DFT results

We ran PBEsol on tetragonal HfZr₂N₃ (I4/mmm, no. 139) and found that its atomic volume is 12 Å³/atom.

We ran PBE+U on triclinic Sr₂Zn₂MnF₁₂ (P1̄, no. 2) and found that its net magnetization is 0.2 μ_B/atom.

When Ag (Fm-3m) is measured, the C44 is 45.4 GPa (fcc, single crystal, 298 K, adiabatic), the Poisson's ratio is 0.37 (fcc, 298 K), the longitudinal speed of sound is 3.6 km/s (approximate), the transverse speed of sound is 1.59 km/s (293 K, isotropic solid) and the Debye temperature is 225 K (fcc, bulk value). We ran revPBE on cubic elemental silver (Ag) (Fm3̄m, no. 225) and found that its elastic stiffness c44 is 37.16 GPa, its isotropic Poisson ratio (VRH) is 0.357, its aggregate compressional wave velocity V_P is 3.383 km/s, its polycrystalline transverse sound velocity is 1.593 km/s and its elastic Debye temperature θ_D is 202.1 K.

When rhombohedral Li₂CdZnF₆ (R3, no. 146) (biaxially strained by -1% in the (112̄0) plane) is calculated with SevenNet-l3i5 (machine-learned potential), the atomic volume is 12 Å³/atom.

We ran SevenNet-0 (machine-learned potential) on TaCd3 (Pm-3m) (remark: without LO-TO splitting) and found that its top zone-centre optical mode is 147 1/cm.

We ran rVV10 on monoclinic MoCrSe₆ (Pm, no. 6) (remark: doubtful) and found that its DOS near E_F (about ±0.2 eV) is 0.252 states/eV per atom.

We ran r2SCAN on wurtzite SiGe (P6₃mc, no. 186) (under uniaxial strain of -3.6% in the [0001] direction) and found that its atomic volume is 21 Å³/atom.

We ran r2SCAN on rhombohedral scandium aluminate (ScAlO₃) (R3c, no. 161) (remark: doubtful: it includes the strain energy of another functional's geometry) and found that its formation energy per atom is -3.6 eV/atom.